Formula  Case  Theory  Remark  Result
Si dangling bond (three C back-bonds) near the nitrided SiO2/4H-SiC(0001) and (000-1) interfaces  0.7 Å into the 4H-SiC from interface 1, the Si face, (0001), of 4H-SiC against nitrided SiO2, total charge 0, reaction: Si• + H2O → Si-OH + H  r²SCAN + transition-state theory with a kT/h prefactor  one path at one site in one model; the bonds that change differ from those named; not checked against measurements  log10(kf/s⁻¹) with zero-point energy correction at 125 °C 5.6; log10(kf/s⁻¹) with zero-point energy correction at 400 °C 8.8; log10(k_reverse [s⁻¹]) at 125 °C, incl. ZPE 2.4; log10(k_reverse [s⁻¹]) at 400 °C, incl. ZPE 6.9
regular silicon-silicon bond near the interface of SiO2 with (001) silicon (structural model 2)  1.9 Å into the Si from interface 1, total charge 0, reaction: Si-Si + H2O → Si-OH + H-Si  HSE06 + transition-state theory with a kT/h prefactor  one path at one site in one model; not checked against measurements  log10(kf/s⁻¹) with zero-point energy correction at 125 °C -7.7; log10(kf/s⁻¹) with zero-point energy correction at 400 °C 0.9; log10(k_reverse [s⁻¹]) at 125 °C, incl. ZPE -14.5; log10(k_reverse [s⁻¹]) at 400 °C, incl. ZPE -3.1
O vacancy near the interface of an amorphous HfO2 layer on a WS2 monolayer  1.1 Å into the amorphous HfO2 from interface 1, total charge +1, reaction: H in the O vacancy → the vacancy + H on a nearby anion  HISS + transition-state theory with a kT/h prefactor  one path at one site in one model; a lower spin state wasn't relaxed; not checked against measurements  log10(kf/s⁻¹) with zero-point energy correction at 125 °C -26.3; log10(kf/s⁻¹) with zero-point energy correction at 400 °C -10.0; log10(k_reverse [s⁻¹]) at 125 °C, incl. ZPE 5.6; log10(k_reverse [s⁻¹]) at 400 °C, incl. ZPE 8.8
N dangling bond (backed by two Si) near the interface of nitrided SiO2 on Si0.75Ge0.25(110) strained to Si  0.3 Å into the amorphous SiO2 from interface 2, total charge +1, reaction: N-H + H in a bond of the channel → bare N + H2  r²SCAN + transition-state theory with a kT/h prefactor  one path at one site in one model; a route with other bond changes is lower; not checked against measurements  log10(kf/s⁻¹) with zero-point energy correction at 125 °C -14.0; log10(kf/s⁻¹) with zero-point energy correction at 400 °C -2.8; log10(k_reverse [s⁻¹]) at 125 °C, incl. ZPE -10.0; log10(k_reverse [s⁻¹]) at 400 °C, incl. ZPE -0.4
Si dangling-bond defect with one Si–O and two Si–Si back bonds near the interface of the HfO2/nitrided SiO2 bilayer on (001)-oriented Si  0.4 Å into the Si from interface 1, the upper (001) face of Si against SiO2, total charge 0, reaction: Si• + H2 → Si-H + H  r²SCAN + transition-state theory with a kT/h prefactor  one path at one site in one model; the released atom ends up bonded, not free; the same calculation in HSE06 missed its lab check  log10(kf/s⁻¹) with zero-point energy correction at 125 °C 3.9; log10(kf/s⁻¹) with zero-point energy correction at 400 °C 7.8
O monovacancy near the interface of Al2O3-capped, As-terminated In0.5Ga0.5As(001)  5.2 Å into the amorphous Al2O3 from interface 1, the upper As-terminated (001) face of In0.5Ga0.5As against Al2O3, total charge +1, reaction: H in the O vacancy → the vacancy + H on a nearby anion  r²SCAN + transition-state theory with a kT/h prefactor  one path at one site in one model; not checked against measurements  log10(kf/s⁻¹) with zero-point energy correction at 125 °C -26.8; log10(kf/s⁻¹) with zero-point energy correction at 400 °C -10.4
near-interface Si dangling bond backed by three O, SiO2 on Si0.5Ge0.5(001) strained to Si  3.6 Å into the amorphous SiO2 from interface 2, total charge 0, reaction: Si• + HF → Si-F + H  r²SCAN + transition-state theory with a kT/h prefactor  one path at one site in one model; the released atom ends up bonded, not free; more than one step, with one saddle converged; not checked against measurements  log10(kf/s⁻¹) with zero-point energy correction at 125 °C 2.6; log10(kf/s⁻¹) with zero-point energy correction at 400 °C 7.0
regular network Ga-O bond near the interface of a-InGaZnO4 with an a-HfO2 overlayer  1.4 Å into the amorphous InGaZnO4 from interface 1, total charge 0, reaction: among the atoms of Ga-O + H2, a step that breaks Ga-H, Ga-H and O-H and forms Ga-H, Ga-H and O-H  RPBE + transition-state theory with a kT/h prefactor  one path at one site in one model; a more direct path may be much lower; not checked against measurements  log10(kf/s⁻¹) with zero-point energy correction at 125 °C 3.5; log10(kf/s⁻¹) with zero-point energy correction at 400 °C 7.6; log10(k_reverse [s⁻¹]) at 125 °C, incl. ZPE -1.8; log10(k_reverse [s⁻¹]) at 400 °C, incl. ZPE 4.4
dangling bond of N3≡Si• type near the Si3N4 interface with both polar faces of GaN  1.0 Å into the amorphous Si3N4 from interface 2, the N face, (000-1), of GaN against Si3N4, total charge 0, reaction: Si-H + HF → Si-F + H2  HISS + transition-state theory with a kT/h prefactor  one path at one site in one model; not checked against measurements  log10(kf/s⁻¹) with zero-point energy correction at 125 °C -13.2; log10(kf/s⁻¹) with zero-point energy correction at 400 °C -2.3; log10(k_reverse [s⁻¹]) at 125 °C, incl. ZPE -12.1; log10(k_reverse [s⁻¹]) at 400 °C, incl. ZPE -1.7
host-network oxygen near the interface of a-In3GaZn2O8 covered by a-Al2O3  2.1 Å into the amorphous Al2O3 from interface 2, total charge +1, reaction: O-H → H on another O, sought towards the channel's middle  r²SCAN + transition-state theory with a kT/h prefactor  one path at one site in one model; not checked against measurements  log10(kf/s⁻¹) with zero-point energy correction at 125 °C 4.5; log10(kf/s⁻¹) with zero-point energy correction at 400 °C 8.2
V_O defect in the interface region of a-HfO2 on a-In3GaZn2O8  5.1 Å into the amorphous HfO2 from interface 1, total charge +2, reaction: H in the O vacancy + H on a nearby anion → the vacancy + H2  r²SCAN + transition-state theory with a kT/h prefactor  one path at one site in one model; the reactants have a lower arrangement; not checked against measurements  log10(kf/s⁻¹) with zero-point energy correction at 125 °C 8.5; log10(kf/s⁻¹) with zero-point energy correction at 400 °C 10.5
a Si dangling bond (backed by two Ge and one O) near the interface of HfO2/SiO2 on Si0.75Ge0.25(001) strained to Si  0.4 Å into the Si0.75Ge0.25 from interface 4, the lower (001) face of Si0.75Ge0.25 against SiO2, total charge 0, reaction: Si-H + H′2 → Si-H′ + HH′  RPBE + transition-state theory with a kT/h prefactor  one path at one site in one model; the reactants have a lower arrangement; the same calculation in HSE06 missed its lab check  log10(kf/s⁻¹) with zero-point energy correction at 125 °C -6.8; log10(kf/s⁻¹) with zero-point energy correction at 400 °C 1.5
host-network oxygen near the interface of a-InGaZnO4 covered by a-Al2O3  6.6 Å into the amorphous InGaZnO4 from interface 2, total charge +1, reaction: O-H → H on another O, sought towards the channel's middle  HISS + transition-state theory with a kT/h prefactor  one path at one site in one model; may include a change elsewhere in the stack; not checked against measurements  log10(kf/s⁻¹) with zero-point energy correction at 125 °C -5.4; log10(kf/s⁻¹) with zero-point energy correction at 400 °C 2.3
O vacancy near the amorphous SiO2/amorphous InGaZnO4 interface (model 2)  0.4 Å into the amorphous SiO2 from interface 1, total charge +2, reaction: H in the O vacancy + H on a nearby anion → the vacancy + H2  r²SCAN + transition-state theory with a kT/h prefactor  one path at one site in one model; no saddle lies above both ends; not checked against measurements  log10(kf/s⁻¹) with zero-point energy correction at 125 °C -7.9; log10(kf/s⁻¹) with zero-point energy correction at 400 °C 0.8